Computed values

Li2PdGa (space group F-43m) was studied in DFT-PBEsol, where its density of states within about 0.2 eV of the Fermi energy equals 0.359 states/eV per atom and its ⟨v<sub>F</sub>⟩ equals 8.588 10⁵ m/s. Sn4As3 (space group R-3m) (+3.6% uniaxial strain along [1-100]) was studied in optB88-vdW (remark: doubtful), where its density of states within about 0.2 eV of the Fermi energy equals 0.392 states/eV per atom. cubic Ag3 C1 Mg1 (space group Pm-3m, cubic) was studied in DFT-PBE, where its density of states within about 0.2 eV of the Fermi energy equals 0.170 states/eV per atom. monoclinic Ni5 Pt1 (space group P2/m, monoclinic) (uniaxially strained by +2.25% along [010]) was studied in WC, where its density of states within about 0.2 eV of the Fermi energy equals 1.689 states/eV per atom, its electron spin polarization in an energy window around E<sub>F</sub> equals -73.23 % and its largest single-site spin moment (m<sub>max</sub>) equals 0.737 μ_B. Within DFT-r2SCAN, TiTa (space group P-3m1) is found to have a density of states within about 0.2 eV of the Fermi energy of 1.333 states/eV per atom and a ⟨v<sub>F</sub>⟩ of 3.039 10⁵ m/s. Within LAK, orthorhombic ordered NiGe<sub>0.5</sub>Si<sub>0.5</sub> (space group Pmc2<sub>1</sub>, orthorhombic) is found to have a density of states within about 0.2 eV of the Fermi energy of 0.285 states/eV per atom. AgCd (space group P4/mmm) was studied in DFT (LDA), where its density of states within about 0.2 eV of the Fermi energy equals 0.247 states/eV per atom, its ⟨v<sub>F</sub>⟩ equals 14.68 10⁵ m/s, its G<sub>H</sub> equals 22.93 GPa, its E<sub>VRH</sub> equals 64.41 GPa, its elastic stiffness coefficient c<sub>11</sub> equals 137.6 GPa and its elastic stiffness coefficient c<sub>12</sub> equals 86.57 GPa. Within DFT (LDA), Co2SSe (space group P4mm) is found to have a density of states within about 0.2 eV of the Fermi energy of 1.115 states/eV per atom, a ⟨v<sub>F</sub>⟩ of 2.294 10⁵ m/s, a largest single-site spin moment (m<sub>max</sub>) of 0.005 μ_B and an electron spin polarization in an energy window around E<sub>F</sub> of 20.83 %. Within DFT-PBEsol, tetragonal B2 La3 N3 Ni2 (space group I4/mmm, tetragonal) ((001) biaxial strain, ε<sub>∥</sub> = +2.4%, ε<sub>⊥</sub> = 0) is found to have a density of states within about 0.2 eV of the Fermi energy of 0.362 states/eV per atom, a strain energy of 15.81 meV per atom and an avg. in-plane stress (+ = tension) of 7.326 GPa. Within WC, hexagonal ordered Ta<sub>0.5</sub>Nb<sub>0.5</sub>N (space group P-6m2, hexagonal) ((10-10) biaxial strain, ε<sub>∥</sub> = +3.6%, ε<sub>⊥</sub> = 0) is found to have a density of states within about 0.2 eV of the Fermi energy of 0.198 states/eV per atom and a ⟨v<sub>F</sub>⟩ of 3.917 10⁵ m/s. orthorhombic Co3 Fe1 (space group Cmmm, orthorhombic) (uniaxially strained by +0.75% along [001]) was studied in BLYP, where its density of states within about 0.2 eV of the Fermi energy equals 1.072 states/eV per atom, its ⟨v<sub>F</sub>⟩ equals 2.916 10⁵ m/s, its electron spin polarization in an energy window around E<sub>F</sub> equals -71.62 %, its largest single-site spin moment (m<sub>max</sub>) equals 2.558 μ_B, its strain energy equals 0.355 meV per atom and its uniaxial stress σ (positive in tension) equals 1.293 GPa. Within LDA (VWN), tetragonal Cu1 Ru2 (space group P4/mmm, tetragonal) is found to have a density of states within about 0.2 eV of the Fermi energy of 1.508 states/eV per atom and a ⟨v<sub>F</sub>⟩ of 3.783 10⁵ m/s. W3CP2 (space group R32) was studied in DFT-PBEsol, where its density of states within about 0.2 eV of the Fermi energy equals 0.400 states/eV per atom, its G<sub>H</sub> equals 152.4 GPa, its E<sub>VRH</sub> equals 389.6 GPa, its elastic stiffness coefficient c<sub>11</sub> equals 432.7 GPa, its elastic stiffness coefficient c<sub>12</sub> equals 188.5 GPa and its elastic stiffness coefficient c<sub>13</sub> equals 216.0 GPa. L12 ScAl<sub>3</sub> was studied in PBE+SOC, where its density of states within about 0.2 eV of the Fermi energy equals 0.330 states/eV per atom and its ⟨v<sub>F</sub>⟩ equals 7.301 10⁵ m/s. Within DFT-PBE, MoAg6 (space group Fm-3m) is found to have a density of states within about 0.2 eV of the Fermi energy of 0.471 states/eV per atom, an electron spin polarization in an energy window around E<sub>F</sub> of -4.05 % and a largest single-site spin moment (m<sub>max</sub>) of 2.996 μ_B. Within DFT (LDA), orthorhombic Mo3 Nb1 Ni1 Ta1 (space group Cmm2, orthorhombic) is found to have a density of states within about 0.2 eV of the Fermi energy of 0.743 states/eV per atom. Within DFT-PBE, Nb6InSn (space group Pm-3) is found to have a density of states within about 0.2 eV of the Fermi energy of 1.465 states/eV per atom. Within DFT-PBE, monoclinic Ge2 Nb1 Si2 Ti1 (space group C2, monoclinic) (+1.5% shear deformation between [100] and [010]) is found to have a density of states within about 0.2 eV of the Fermi energy of 0.295 states/eV per atom, a strain energy of 1.067 meV per atom and a shear stress σ<sub>s</sub> of 1.506 GPa. Within DFT-PBEsol, orthorhombic Fe1 Mn1 Ni3 Pd3 (space group Amm2, orthorhombic) (+1.5% (001) biaxial strain) is found to have a density of states within about 0.2 eV of the Fermi energy of 0.687 states/eV per atom, an electron spin polarization in an energy window around E<sub>F</sub> of -46.31 %, a largest single-site spin moment (m<sub>max</sub>) of 3.537 μ_B, a strain energy of 3.833 meV per atom and an avg. in-plane stress (+ = tension) of 3.450 GPa. Within DFT-PBE, hexagonal Li7 Mg1 (space group P-6m2, hexagonal) is found to have a density of states within about 0.2 eV of the Fermi energy of 0.489 states/eV per atom. Within vdW-DF-cx, cubic Hf1 V1 (space group Pm-3m, cubic) (remark: not the ground state) is found to have a density of states within about 0.2 eV of the Fermi energy of 1.539 states/eV per atom, a ⟨v<sub>F</sub>⟩ of 3.125 10⁵ m/s, an electron spin polarization in an energy window around E<sub>F</sub> of -20.60 % and a largest single-site spin moment (m<sub>max</sub>) of 1.576 μ_B. Within DFT-PBEsol, cubic Co1 Fe1 Nb1 Si1 (space group F-43m, cubic) (uniaxial strain ∥ [110]: +3%, transverse dimensions constant) is found to have a density of states within about 0.2 eV of the Fermi energy of 0.318 states/eV per atom, a ⟨v<sub>F</sub>⟩ of 2.507 10⁵ m/s, an electron spin polarization in an energy window around E<sub>F</sub> of 85.97 %, a largest single-site spin moment (m<sub>max</sub>) of 1.096 μ_B and a uniaxial stress σ (positive in tension) of 9.831 GPa. Within DFT (LDA), monoclinic B1 C3 Fe1 Sc3 (space group Cm, monoclinic) is found to have a density of states within about 0.2 eV of the Fermi energy of 0.542 states/eV per atom, an electron spin polarization in an energy window around E<sub>F</sub> of -14.06 % and a largest single-site spin moment (m<sub>max</sub>) of 0.976 μ_B. Within LAK, rhombohedral ordered Ta<sub>0.4</sub>Nb<sub>0.6</sub>As (space group R-3m, rhombohedral) is found to have a density of states within about 0.2 eV of the Fermi energy of 0.732 states/eV per atom.